Computed values

Task: estimate the PBE result for MnP-type nickel monosilicide [Pnma, No. 62].
Answer: electronic density of states near the Fermi level (within about 0.2 eV) 0.259 states/eV per atom

Q: What does r²SCAN give for the (111) surface plane of L12 Au3Ag (4.7 Å film)?
A: The electronic density of states near the Fermi level (within about 0.2 eV) is 0.282 states/eV per atom.